DFT results

r2SCAN with spin–orbit coupling gives C14H10Cl2O2 (P-1) a r2SCAN gap with the coupling of 3.72 eV.

r2SCAN with spin–orbit coupling predicts that Sc6CoGa5 (Cmmm) has an orbital moments (spins along c, Co) of 0.058 μB and an orbital moments (spins along b, Co) of 0.058 μB.